First-principles data

## PbSn0.75Zr0.25O3/YInO3 on PbSn0.75Zr0.25O3(001)
a dielectric-dependent hybrid + SOC results
valence band discontinuity ΔE_v (positive if higher in PbSn0.75Zr0.25O3): 0.493 eV
calculated band gap of PbSn0.75Zr0.25O3: 3.789 eV
calculated band gap of YInO₃: 4.675 eV